Computed values

1. Ag6 Sb1 Sn1 [P4/mmm, No. 123], neutral missing antimony atom, 32-atom cell: DFT-LDA mean density of states in a window of roughly ±0.4 eV centred on E$_F$ 0.307 states/eV per atom
2. TiV2MoN4 [P3m1], neutral Ti vacancy, 32-atom cell: DFT (PBEsol) mean density of states in a window of roughly ±0.4 eV centred on E$_F$ 0.449 states/eV per atom
3. Mo2 Pt1 Rh1 [P4/mmm, No. 123], neutral missing molybdenum atom, 32-atom cell: DFT (PBEsol) mean density of states in a window of roughly ±0.4 eV centred on E$_F$ 0.755 states/eV per atom
4. Ca6 Se8 Y1 [Fm-3m, No. 225], neutral hydrogen interstitial, 30-atom cell: rev-vdW-DF2 mean density of states in a window of roughly ±0.4 eV centred on E$_F$ 0.281 states/eV per atom
5. Heusler FeCo$_2$Ge [Fm-3m, No. 225], antimony incorporated on the germanium sublattice, 1 in 8: r2SCAN+rVV10 mean density of states in a window of roughly ±0.4 eV centred on E$_F$ 0.330 states/eV per atom, total spin moment m$_s$ of the cell 48.98 μB, max. atomic spin moment m$_s$ 3.174 μB
6. Ga1 Ir6 Mo1 [P4/mmm, No. 123]: vdW-DF-cx mean density of states in a window of roughly ±0.4 eV centred on E$_F$ 0.635 states/eV per atom
7. Co4 Ir2 Ta1 Ti1 [Pmm2, No. 25], neutral tantalum-on-titanium antisite, 32-atom cell: r2SCAN+rVV10 mean density of states in a window of roughly ±0.4 eV centred on E$_F$ 0.784 states/eV per atom
8. Mo1 Si2 Zr2 [P4/mbm, No. 127]: HSE06 hybrid DFT mean density of states in a window of roughly ±0.4 eV centred on E$_F$ 0.287 states/eV per atom
9. Fe2O3 [R-3c]: DFT (PBEsol) mean density of states in a window of roughly ±0.4 eV centred on E$_F$ 0.766 states/eV per atom, spin polarization near E$_F$ -77.12 %, max. atomic spin moment m$_s$ 0.939 μB [experimental value: Fe2O3 (α, corundum, R-3c): ordered moment = 5 μB (for Fe)]
10. spinel Mg$_2$VO$_4$, lithium incorporated on the vanadium sublattice, 25% Li: r2SCAN meta-GGA mean density of states in a window of roughly ±0.4 eV centred on E$_F$ 0.074 states/eV per atom, total spin moment m$_s$ of the cell 0.000 μB, max. atomic spin moment m$_s$ 0.000 μB
11. BaAuAl2Ge [I4mm]: HSE06 hybrid DFT mean density of states in a window of roughly ±0.4 eV centred on E$_F$ 0.258 states/eV per atom
12. niobium gallium carbide MAX phase [P6$_3$/mmc, No. 194]: BEEF-vdW mean density of states in a window of roughly ±0.4 eV centred on E$_F$ 0.419 states/eV per atom